Q: What does HSE06 give for K₂Pd₃Se₄ in No. 69?
A: The calculated energy band gap is 1.46 eV.

Q: What does r²SCAN give for LiCuMnS2 in P4222?
A: The calculated energy band gap is 1.91 eV.